First-principles data

When an ordered monolayer of the aminosilane C15H33NSi (O-H* + R-SiMe2(NMe2) → O-SiMe2R* + HNMe2, R = undec-10-enyl) on hydroxylated α-Al2O3(0001), with 15.3 bridging OH per nm² (2.04 molecules per nm², 2 per cell) is calculated with optB88-vdW on rev-vdW-DF2 geometries (remark: this kind of calculation missed its lab check; such changes were mostly too negative), the vacuum level shift ΔE_vac on coating, excluding band bending is 0.53 eV. When an ordered monolayer of the phosphonic acid C2H7O3P (R-PO(OH)2 → RPO3H* + H*, R = ethyl, H* on a surface anion) on bare SnO2(110) in the rutile structure (2-molecule cell, 3.11 molecules/nm²) is calculated with BEEF-vdW on rev-vdW-DF2 geometries (remark: this kind of calculation missed its lab check; sensitive to the slab's thickness; such changes were mostly too negative; a proton has passed between the heads, so the equation gives their average form), the vacuum level shift ΔE_vac on coating, excluding band bending is -1.50 eV. When an ordered monolayer of the sulfonic acid C12H26O3S (R-SO3H → RSO3* + H*, R = dodecyl, H* on a surface anion) on bare GeO2(110) in the rutile structure (2-molecule cell, 3.74 molecules/nm²) is calculated with optB88-vdW on rev-vdW-DF2 geometries (remark: this kind of calculation missed its lab check; sensitive to the slab's thickness; such changes were mostly too negative), the vacuum level shift ΔE_vac on coating, excluding band bending is -1.97 eV. We ran rev-vdW-DF2 on an ordered monolayer of the carboxylic acid C13H23F3O2 (R-COOH → RCOO* + H*, R = 12,12,12-trifluorododecyl, H* on a surface anion) on bare rutile TiO2(110) (2.61 molecules per nm², 1 per cell) (remark: this kind of calculation missed its lab check; sensitive to the slab's thickness; such changes were mostly too negative) and found that its vacuum level shift ΔE_vac on coating, excluding band bending is -0.35 eV. When an ordered monolayer of the amine C8H19N (R-NH2 → RNH2*, R = octyl) on bare wurtzite ZnO(10-10) (2-molecule cell, 3.98 molecules/nm²) is calculated with optB88-vdW on rev-vdW-DF2 geometries (remark: this kind of calculation missed its lab check; such changes were mostly too negative), the vacuum level shift ΔE_vac on coating, excluding band bending is -2.48 eV. We ran BEEF-vdW on rev-vdW-DF2 geometries on an ordered monolayer of the phosphonic acid C8H19O3P (R-PO(OH)2 → RPO3H* + ½ H2, R = octyl) on bare Rh(111) (3.22 molecules per nm², 1 per cell) (remark: this kind of calculation missed its lab check; such changes were mostly too negative) and found that its ΔWF upon coating is -1.25 eV. When an ordered monolayer of the phosphonic acid C4H11O3P (R-PO(OH)2 → RPO3* + H2, R = butyl) on clean Pt(111) single-crystal surface (1-molecule cell, 3.75 molecules/nm²) is calculated with BEEF-vdW on rev-vdW-DF2 geometries (remark: this kind of calculation missed its lab check; such changes were mostly too negative), the ΔWF upon coating is -1.20 eV. We ran rev-vdW-DF2 on an ordered monolayer of the aminosilane C15H36N2Si (O-H* + R-SiMe2(NMe2) → O-SiMe2R* + HNMe2, R = 11-aminoundecyl) on 4H-polytype SiC(0001) with every topmost Si atom bearing one OH (1-molecule cell, 3.05 molecules/nm²) (remark: this kind of calculation missed its lab check; on the hexagonally stacked one of this polytype's two terraces; such changes were mostly too negative; the uncoated slab has two close forms, which differ in work function) and found that its vacuum level shift ΔE_vac on coating, excluding band bending is -0.60 eV.